Calculated properties

1. amorphous InGaZnO4, O atom (bonded to 2 In and 2 Zn; 2.70 Å from the defect) at an O vacancy (charge +2; the missing O was bonded to 2 In and 1 Zn; nearest metals Zn at 2.0 Å, In at 2.1 Å, In at 2.3 Å, Zn at 2.7 Å and Zn at 3.1 Å): DFT (r2SCAN) (remark: not checked against measurements; a learned potential made the glass; without the cell's charged background, about 0.2 eV higher per unit of positive charge; with the core hole its sign may differ) initial-state O 1s binding-energy shift (relative to its element's mean in the defect-free film) 0.02 eV, initial-state O 1s binding-energy shift (relative to the same atom without the defect) 0.46 eV